Computed values

At the PBEsol level, TaMo3 (space group #123) shows a ρ0λ within the basal plane of 7.210 10⁻¹⁶ Ω m² and a ρ0λ along c of 7.224 10⁻¹⁶ Ω m².
According to LDA, TiTaC2 (space group #123) has a ρ0λ within the basal plane of 9.404 10⁻¹⁶ Ω m² and a ρ0λ along c of 9.399 10⁻¹⁶ Ω m².
At the r2SCAN level, alpha-YC2 shows a ρ0λ within the basal plane of 12.25 10⁻¹⁶ Ω m² and a ρ0λ along c of 8.027 10⁻¹⁶ Ω m².
According to PBEsol, MoGeSi (space group #129) has a ρ0λ within the basal plane of 60.27 10⁻¹⁶ Ω m², a ρ0λ along c of 42.49 10⁻¹⁶ Ω m², a VRH Poisson's ratio of 0.172, a longitudinal sound velocity vl (polycrystalline) of 7.332 km/s, a polycrystalline transverse sound velocity of 4.614 km/s and an elastic Debye temperature θD of 626.6 K.
According to PBEsol, TaSi2C3 (space group #156) has a ρ0λ within the basal plane of 22.97 10⁻¹⁶ Ω m², a ρ0λ along c of 14.19 10⁻¹⁶ Ω m², a VRH Poisson's ratio of 0.296, a longitudinal sound velocity vl (polycrystalline) of 7.292 km/s, a polycrystalline transverse sound velocity of 3.921 km/s and an elastic Debye temperature θD of 576.6 K.
At the r2SCAN level, Ti (space group #191) (-0.5% biaxial strain in the (0001) plane) shows a ρ0λ within the basal plane of 15.85 10⁻¹⁶ Ω m², a ρ0λ along c of 18.37 10⁻¹⁶ Ω m², an energy relative to the unstrained structure of 0.954 meV atom⁻¹ and a ⟨σ∥⟩ (tension positive) of -1.413 GPa.
According to PBEsol, fluorite-type CoSi2 (space group #225) (-3% uniaxial strain along [001]) has a ρ0λ within the basal plane of 8.848 10⁻¹⁶ Ω m², a ρ0λ along c of 9.772 10⁻¹⁶ Ω m², an energy relative to the unstrained structure of 5.731 meV atom⁻¹ and a uniaxial stress (tension positive) of -4.980 GPa.
According to PBEsol, CuRu3 (space group #187) (on the lattice of MoRu3) has a ρ0λ within the basal plane of 5.587 10⁻¹⁶ Ω m² and a ρ0λ along c of 10.65 10⁻¹⁶ Ω m².
At the WC level, Ca2N (space group #166) shows a ρ0λ within the basal plane of 22.42 10⁻¹⁶ Ω m² and a ρ0λ along c of 310.6 10⁻¹⁶ Ω m².
At the PBEsol level, AlB2-type YB2 (-2.4% biaxial strain in the (0001) plane) shows a ρ0λ within the basal plane of 9.028 10⁻¹⁶ Ω m², a ρ0λ along c of 13.72 10⁻¹⁶ Ω m², an energy relative to the unstrained structure of 17.47 meV atom⁻¹ and a ⟨σ∥⟩ (tension positive) of -9.914 GPa.
According to PBEsol, HfZrN2 (space group P-6m2) has a ρ0λ within the basal plane of 27.73 10⁻¹⁶ Ω m², a ρ0λ along c of 6.537 10⁻¹⁶ Ω m², a VRH Poisson's ratio of 0.249, a longitudinal sound velocity vl (polycrystalline) of 6.782 km/s, a polycrystalline transverse sound velocity of 3.922 km/s and an elastic Debye temperature θD of 572.6 K.
At the PBEsol level, HfTaC (space group P3m1) shows a ρ0λ within the basal plane of 8.401 10⁻¹⁶ Ω m² and a ρ0λ along c of 8.404 10⁻¹⁶ Ω m².
At the PBE level, Pt2Si (space group I4/mmm) shows a ρ0λ within the basal plane of 17.65 10⁻¹⁶ Ω m² and a ρ0λ along c of 6.553 10⁻¹⁶ Ω m².
At the PBEsol level, hexagonal MoP (at 4 GPa) shows a ρ0λ within the basal plane of 12.35 10⁻¹⁶ Ω m² and a ρ0λ along c of 8.901 10⁻¹⁶ Ω m².
At the r2SCAN level, NbRh (space group #123) shows a ρ0λ within the basal plane of 5.839 10⁻¹⁶ Ω m² and a ρ0λ along c of 5.687 10⁻¹⁶ Ω m².
According to PBE+rVV10L, B2 TiRu (space group Pm-3m) (-0.5% biaxial strain in the (001) plane) has a ρ0λ within the basal plane of 14.85 10⁻¹⁶ Ω m², a ρ0λ along c of 15.40 10⁻¹⁶ Ω m², an energy relative to the unstrained structure of 1.068 meV atom⁻¹ and a ⟨σ∥⟩ (tension positive) of -2.304 GPa.